* oxygen interstitial near the heterointerface of an amorphous Al₂O₃ film on amorphous InGa₃Zn₂O₈, 0.9 Å into the amorphous InGa3Zn2O8 from interface 2, bonded to 1 Al + 1 Ga + 1 O at charge +2, bonded to 1 Ga + 1 In + 1 Zn at charge -2: HISS (remark: one site in one model; a metastable level in HSE06; includes a wider rearrangement of the stack; the defect moves or rebonds away from this site; not converged with the cell's size; its depth differs with its charge; the same calculation in HSE06 missed its lab check) ε(-1/-2) − E_VBM, a-InGa₃Zn₂O₈ 1.40 eV
* oxygen vacancy with 2 incorporated fluorine atoms near the interface of amorphous HfO₂ on amorphous InGa₃Zn₂O₈, distance from interface 2 into the amorphous HfO₂: 0.1 Å: TASK (remark: one site in one model; a metastable level in HSE06; the glass itself may hold the carrier; includes a wider rearrangement of the stack; the same calculation in HSE06 missed its lab check) ε(+2/+1) − E_VBM, a-InGa₃Zn₂O₈ 0.11 eV, ε(+1/0) − E_VBM, a-InGa₃Zn₂O₈ 0.25 eV